{"formula": "RbCl2F", "sg": "P4/mmm", "case": "(110) surface, 14.0 Å film", "xc": "HSE", "calculated band gap [eV]": 4.21}
{"formula": "TiTa2Ge3Si3", "sg": "C2, no. 5", "xc": "r2SCAN+rVV10", "calculated band gap [eV]": 0.00}
{"formula": "Pt2Al", "case": "film with its surfaces parallel to the (100) planes, approximately 11 Å thick, with Ir on the outermost Pt sites", "xc": "HSE", "calculated band gap [eV]": 0.00}
{"formula": "CoIn2Cu2", "sg": "Fmmm, no. 69", "xc": "HSE", "calculated band gap [eV]": 0.00}
{"formula": "Ta4Co5", "case": "film with its surfaces parallel to the (100) planes, thickness ≈ 12 Å, indexed as {110} in the underlying cubic cell, Ni substituted for the outermost Co", "xc": "HSE", "calculated band gap [eV]": 0.00}
{"formula": "Ta3Al2 (100)", "sg": "P4/mbm, no. 127", "case": "film thickness 10.4 Å", "xc": "HISS+SOC", "calculated band gap [eV]": 0.00}
{"formula": "WMoIrAg", "case": "film with its surfaces parallel to the (001) planes, ~10 Å thick, indexed on the ordered crystal's axes, outermost Mo replaced by Ta", "xc": "HISS+SOC", "calculated band gap [eV]": 0.00}
{"formula": "Ti2Nb5Mo (100)", "sg": "I4/mmm, no. 139", "case": "film thickness 9.1 Å", "xc": "r²SCAN", "calculated band gap [eV]": 0.00}